{"compound": "gaseous MnH(CO)5", "system": "name: pentacarbonylhydridomanganese", "method": "ωB97X-D3(BJ)", "Mn-H distance [Å]": 1.567, "shortest Mn-C distance (center to ligand) [Å]": 1.843, "longest Mn-C distance (center to ligand) [Å]": 1.850, "smallest C-Mn-C angle [degrees]": 89, "largest C-Mn-C angle [degrees]": 166, "smallest C-Mn-H angle [degrees]": 83}